DFT results

DFT (r2SCAN+U) run on V3MoO6 (No. 146), start: r²SCAN+U finished: band gap of the r2SCAN+U starting point for G0W0 = 0.72 eV
DFT (r2SCAN+U) run on SrNi4O8 (No. 166), start: r²SCAN+U finished: band gap of the r2SCAN+U starting point for G0W0 = 0.55 eV